Simulation summary

DFT (PBEsol) run on Si(110) surface with all other sites capped by H, band of the Si-H stretch of SiH bonded to three Si (one mode per cell) at the reacting site before the step SiH3CH3(g) → SiH2CH3* + H* (at two bonded surface atoms (bare Si and bare Si)), cell covering 1.3 square nanometres (remark: not checked against measurements; rough, from few k-points) finished: infrared band strength per cell, summed over the two in-plane axes = 54 km/mol
DFT (PBEsol) run on Q³ α-cristobalite SiO2(101) surface (4.9 SiOH nm⁻²), band of the bend of OH bonded to Hf and Si (mixed with the Si-O stretch of OH bonded to Si; motion of the slab's own bonds; one mode per cell) at the reacting site after the step O-H* + Hf(OMe)4 → O-Hf(OMe)3* + MeOH, cell covering 1.6 square nanometres (remark: not checked against measurements; the product may have lower forms; rough, from few k-points) finished: infrared band strength per cell, summed over the two in-plane axes = 120 km/mol